{"formula": "dissociation of adsorbed HCOOH into adsorbed HCO and OH on Ir(111) with 1.9 cyclopentadienyl (Cp) per nm² already adsorbed", "case": "lateral cell area: 1.61 nm²", "xc": "harmonic transition-state theory on RPBE//rev-vdW-DF2", "remark": "the layer has a lower arrangement that the search missed; any barrier to entering the layer is left out", "base-10 logarithm of the reaction probability per incident gas molecule at 300 °C, if not blocked by the layer": -11.5}
{"formula": "Ge(111), with one Cl on each top Ge atom, after adsorbing 21.7 O per nm²", "case": "removal of one surface atom as GeCl2(g), 1.25 nm² cell", "xc": "HSE06//r2SCAN+rVV10", "remark": "not checked against measurements; a rebuilt layer, which a real surface needn't reach; an upper bound", "removal energy at the easiest site found, with any ligands taken from the surface [eV]": 5.04}
{"formula": "the aqueous cleavage of the Ge-N bond of GeF3-NH2 (a cluster model of the oxidised surface of a nitride of Ge) by H3PO4", "case": "3 further explicit waters, etchant at 1 mol/L, associative path", "xc": "ωB97M-V/SMD//B3LYP-D4", "remark": "this method missed its lab check", "relative Gibbs energy of the pre-reactive complex (25 °C, separated reactants as zero) [kJ/mol]": 29.0, "G_rel of the 1st intermediate (adduct, T = 25 °C, referenced to separated reactants) [kJ/mol]": -48.1, "relative free energy of TS2 at 25 °C (Ge-O bond formation, separated reactants taken as zero) [kJ/mol]": -33.3, "G_rel of intermediate 2 (adduct, 25 °C, reference: reactants at infinite separation) [kJ/mol]": -93.5, "ΔG of TS3 vs. separated reactants (Ge-N bond breaking, 3 H transfers, 25 °C) [kJ/mol]": -2.8, "product-complex free energy at 25 °C, referenced to the free reactants [kJ/mol]": -79.9}
{"formula": "O-O-bond-conserving cleavage of the Si-N bond of SiH(OH)2-NHSiH3 by anionic HO2⁻ in water (cluster model of silicon nitride)", "case": "associative pathway, 3 additional explicit waters, etchant concentration 1 mol/L", "xc": "DLPNO-CCSD(T)/CBS//B3LYP-D4 plus ωB97M-V/SMD solvation", "remark": "this method missed its lab check", "product-complex free energy at 25 °C, referenced to the free reactants [kJ/mol]": -26.1}
{"formula": "C diffusion along the coincidence interface of Ru(0001) with Ta-terminated WC-type TaN(0001)", "case": "16:13 supercell match, relative rotation 13.9°, with the strain (2.2% and 2.2%) applied to TaN", "xc": "RPBE", "remark": "the same calculation in r2SCAN missed its lab check; an idealized interface", "E(C_i) − E(most stable C state there) [eV]": 0.00}
{"formula": "O at an interstitial site in low-density amorphous InGaZnO4, ρ = 4.75 g cm⁻³", "case": "site that relaxes to a peroxide ion in charge state 0, with one O bonded to Zn at 1.96 Å and Ga at 2.13 Å and the second O to Zn at 2.02 Å and In at 2.16 Å, E_F = E_CBM, μ referenced to ½O2", "xc": "HSE06 (relaxed in HSE06)", "remark": "a learned potential made the glass; not checked against measurements, and a related check on crystals missed; one site in one model; a lower form exists", "E^f (q = 0) [eV]": 0.87}
{"formula": "Hf2=O• dangling bond near the a-HfO2/1L MoS2 interface", "case": "1.2 Å into the amorphous HfO2 from interface 1, total charge 0, reaction: O-H → bare O + H on a nearby anion", "xc": "r2SCAN+rVV10", "remark": "one path at one site in one model; the products have a lower arrangement; only H's modes are counted; not checked against measurements", "ZPE correction to the forward barrier (H) [eV]": -0.132, "ZPE correction to the forward barrier (D) [eV]": -0.094, "ΔE_ZPE,rev (H) [eV]": -0.143, "ΔZPE of the reverse barrier with deuterium [eV]": -0.101, "change in reaction energy due to zero-point energy, for hydrogen [eV]": 0.010, "ΔE_ZPE (reaction, D) [eV]": 0.007}
{"formula": "activated complex for fluorine diffusion into the (100) face of CoSi terminated by cobalt and silicon", "case": "F overlayer of areal density 5.1 nm⁻² (4 atoms per cell), most weakly held atom between its optimal sites on the surface and no more than 2.15 Å beneath it, remainder left adsorbed", "xc": "rev-vdW-DF2", "remark": "the saddle leads to a state with another adatom moved", "height h of F above the top atoms of the bare surface [angstrom]": -1.04, "minimum F–Si interatomic distance [angstrom]": 1.81, "minimum F–Co interatomic distance [angstrom]": 1.93, "d(F–F) to the nearest other atom of the adlayer [angstrom]": 3.93, "Bader charge on F [e]": -0.87}
{"formula": "Be-substituted Zn0.67Mg0.33O in the zinc blende structure, with a Be cation site fraction of 4.17%", "case": "zero stress, one Zn30Mg16Be2O48 special quasirandom structure (SQS)", "xc": "r2SCAN+rVV10", "ECN of O": 3.9, "mean O bond length [angstrom]": 1.944}
{"formula": "wurtzite aluminium nitride", "sg": "No. 186", "case": "S(N)-Mg(Al) complex, charge +1, spin 1/2, about Cs symmetry, nucleus: S with 3 Al at 2.19 to 2.22 Å and 1 Mg at 2.35 Å, part of the defect, 3.16 Å from the atom with the most spin", "xc": "r2SCAN on HSE06 geometries", "remark": "the isotropic part lacks core polarization", "isotropic component of the sulfur-33 hyperfine interaction [MHz]": 9.10, "³³S axial hyperfine coupling constant b (where A∥ = a + 2b) [MHz]": 6.04}
{"formula": "polar orthorhombic (Pca21) Hf0.5Zr0.5O2 with Zn on 3.12% of the cation sites and compensating vacancies on 1.56% of the O sites", "case": "(111) film at 0% biaxial strain, one quasi-random Zr16Hf15ZnO63 cell, uniform polarization reversal through the tetragonal structure", "xc": "PBEsol", "remark": "the same calculation in r2SCAN+rVV10 missed its lab check; real films switch at far lower fields", "intrinsic coercive field for forward switching, from the steepest slope of the energy path [MV/cm]": 10.8, "intrinsic E_c from the steepest slope of the path (backward) [MV/cm]": 10.3}
{"formula": "fluorinated wurtzite ZnO(0001), with 5.6 bridging F per nm²", "case": "Cl atom (bonded to 3 Zn of the surface) of reacted SiMe3Cl (split into C3H9FSi (with F from the slab, with no bond to the surface) and Cl (on Zn)), coverage 0.92 per nm²", "xc": "PBEsol ΔSCF on r2SCAN+rVV10 geometries", "remark": "not checked against measurements; the slab has an unscreened polarization field; other products may be lower", "core-level shift (CLS) of Cl 2p3/2 with respect to Cl bound to Si in the free chlorotrimethylsilane molecule [eV]": -1.00}
{"formula": "gaseous AsEt3", "case": "name: triethylarsine", "xc": "binary-encounter-Bethe (BEB) theory on G0W0 levels//ωB97X-D3(BJ)", "remark": "not checked against measurements", "⟨σ_ion v⟩ for Maxwellian electrons at kT_e = 2 eV [m³/s]": 7.6e-16, "⟨σ_ion v⟩ for Maxwellian electrons at kT_e = 3 eV [m³/s]": 5.5e-15, "⟨σ_ion v⟩ for Maxwellian electrons at kT_e = 5 eV [m³/s]": 3.4e-14, "⟨σ_ion v⟩ for Maxwellian electrons at kT_e = 10 eV [m³/s]": 1.7e-13}
{"formula": "3R-molybdenum(IV) sulfide", "sg": "No. 160", "case": "Ir(Mo) center, growth conditions chosen to minimise the dopant's formation energy, chemical potentials of -0.39 eV (Ir) and -1.77 eV (Mo) referenced to the elements", "xc": "r2SCAN+rVV10 with HSE06 band edges", "remark": "an unsure finite-size correction; not checked against measurements", "energy of formation for net charge -3 with the electron chemical potential at the VBM [eV]": 6.98}
{"formula": "oxygen vacancy in amorphous In–Hf–O (In:Hf = 5:1)", "xc": "DD-PBE0", "remark": "a learned potential made the glass; not checked against measurements", "standard deviation among sites of the lowest single-hop migration barrier of the vacancy, charge state +2 [eV]": 0.31}
{"formula": "initially bare 4H-SiC(11-20), after adsorbing 7.5 H per nm²", "case": "removal of one surface atom as SiH(g), 1.07 nm² cell", "xc": "r2SCAN+rVV10", "remark": "not checked against measurements; an upper bound", "removal energy at the easiest site found, with any ligands taken from the surface [eV]": 8.63}
{"formula": "bare Cu(111)", "case": "N atom (in C2H5N; bonded to 2 C, and to Cu of the surface) of the adsorbed product of the step NMe2* → MeN=CH2* + H* (earlier: NMe2 is adsorbed alone), coverage 1.14 per nm²", "xc": "RPBE ΔSCF on r2SCAN+rVV10 geometries", "remark": "its lab check passed, but had no case like this; the product may have lower forms", "N 1s core-level binding energy relative to E_F (calibrated against one experimental peak) [eV]": 399.00}
{"formula": "Co2Si", "sg": "Pnma", "case": "randomly placed Co atoms on Si sites, 6.2 per 100 lattice sites, or 19% of the Si sites, begun with parallel moments", "xc": "PBEsol", "shortest Si–Si distance [angstrom]": 2.97, "closest Si···Co contact [angstrom]": 2.25, "shortest Co–Co distance [angstrom]": 2.29}
{"formula": "amorphous Ga-Zn-O with Ga:Zn = 1:5", "case": "O atom (neighbours Zn at 1.90 Å (which has 3 O), Zn at 1.93 Å (3 O), Zn at 1.95 Å (5 O), Zn at 2.04 Å (5 O)), melt-quench model no. 2, without defects, 1 eV smearing, energy calibration from the experimental ZnO peak position", "xc": "LAK with a full core hole on r2SCAN geometries", "remark": "not checked against measurements; a learned potential made the glass", "O K-edge absorption intensity at the top of peak 1 of 4 (as a cross section) [Mb]": 0.78, "oxygen K-edge photoabsorption cross section at peak 2 of 4 [Mb]": 0.98, "O K-edge XANES peak cross-section (peak 3 of 4) [Mb]": 0.53, "σ_abs at the 4th of 4 O K-edge maxima [Mb]": 0.39}
{"formula": "decomposition of surface-bound H2O to surface-bound OH and H on Mo(321) with 1.2 coadsorbed C6H6 per nm²", "case": "lateral cell area: 1.67 nm²", "xc": "optB88-vdW//rev-vdW-DF2", "remark": "the same calculation in rev-vdW-DF2 missed its lab check on clean surfaces' barriers; any barrier to entering the layer is left out", "E_TS − E(gas-phase reactant) [eV]": -0.43}
{"formula": "pre-reaction complex of the gas-phase protolysis RhF6 + H2O2 → Rh(OOH)F5 + HF", "case": "2S + 1 = 4", "xc": "r2SCAN-D4//ωB97X-D3(BJ)", "remark": "not checked against measurements", "ΔH_298 with respect to the isolated reactants [kJ/mol]": -166.3}
{"formula": "CH2CCH2(ads) → CH2CCH(ads) + H(ads) on the Co(0001) surface", "xc": "harmonic transition-state theory on r2SCAN+rVV10//rev-vdW-DF2", "remark": "the same calculation in rev-vdW-DF2 missed its lab check on barriers; the saddle is mainly another motion than the bond's breaking", "log10(k_rev/s⁻¹) at 300 °C, per site at unit coverages": 4.0, "log10 of the reaction probability per incident gas molecule at 300 °C": 0.0}
{"formula": "gaseous V(OiPr)3", "case": "name: triisopropoxovanadium", "xc": "G0W0@ωB97X-D3(BJ)//ωB97X-D3(BJ)", "remark": "not checked against measurements", "binding energy of the occupied level numbered 1 from the HOMO, degenerate sets counted once [eV]": 7.6, "binding energy of the occupied level numbered 2 from the HOMO, degenerate sets counted once [eV]": 8.1, "binding energy of the occupied level numbered 3 from the HOMO, degenerate sets counted once [eV]": 9.5, "binding energy of the occupied level numbered 4 from the HOMO, degenerate sets counted once [eV]": 10.1, "binding energy of the occupied level numbered 5 from the HOMO, degenerate sets counted once [eV]": 10.4, "binding energy of the occupied level numbered 6 from the HOMO, degenerate sets counted once [eV]": 10.6}
{"formula": "beta-gallia", "case": "Te(O) center, charge +1, spin 1/2, on the O site with 3 Ga at a mean 1.91 Å, about Cs symmetry, nucleus: Ga with 3 O at 1.82 to 1.83 Å and 1 Te at 2.51 Å, 2.51 Å from the atom with the most spin", "xc": "PBEsol on HSE06 geometries", "remark": "this charge is never the stable one", "nuclear quadrupole coupling constant (NQCC) of gallium-69 [MHz]": 45.2, "∫(ρ↑ − ρ↓) dV over the atom's Voronoi cell [electrons]": 0.004}